DFT results

crystal, symmetry, method, formation energy [eV per atom], measured
tetragonal ZnRh5Y2Ge2, "P4/mbm, No. 127", r²SCAN, -0.8, -
tetragonal CsSbCl4F2, "P42/m, No. 84", r2SCAN+rVV10, -1.8, -
Ga2I3, P21/c, r2SCAN+rVV10, -0.4, -
Cm3SbO7, Cmcm, r²SCAN, -3.0, -
AuBi, Fm-3m, r2SCAN+rVV10, 0.0, -
FeCo7, P4/mmm, r²SCAN, 0.0, -
tetragonal CuPt2Mn, "I4/mmm, No. 139", r²SCAN, -0.5, -
monoclinic RhPdTe4, "P2/m, No. 10", r2SCAN+rVV10, -0.4, -
trigonal NpTl3Li2F9, "P-3m1, No. 164", r²SCAN, -2.9, -
LuNiF6, C2/m, r2SCAN+U, -3.1, -
triclinic AuAgI6, "P-1, No. 2", r2SCAN+rVV10, -0.1, -
tetragonal Mg4Sr3, "I4/mmm, No. 139", r²SCAN, 0.0, -
orthorhombic PdRb2S2, "Immm, No. 71", r2SCAN+rVV10, -1.1, -
Fe3NiP8, P2/m, r²SCAN, -0.4, -
cubic Hg3TeO6, "Ia-3, No. 206", r²SCAN, -0.7, -
rhombohedral Co9Mn2Hf, "R-3m, No. 166", r²SCAN, -0.1, -
CaB2O4, Cc, r²SCAN, -2.8, CaB2O4 (Pbcn): formation enthalpy -2027.1 kJ/mol (298 K)
cubic CmS, "Fm-3m, No. 225", r²SCAN, -2.1, -
hexagonal Y2O2Te, "P63/mmc, No. 194", r²SCAN, -3.2, -
trigonal TiBiAcO6, "P-31c, No. 163", r²SCAN, -2.6, -
tetragonal ZnRuSc4, "P4/mmm, No. 123", r²SCAN, -0.4, -
rhombohedral Ga2InCa4, "R-3m, No. 166", r²SCAN, -0.4, -
orthorhombic Cu4Ca3Ge4, "Immm, No. 71", r²SCAN, -0.4, -
Ta3WSeS7, R3m, r2SCAN+rVV10, -1.1, -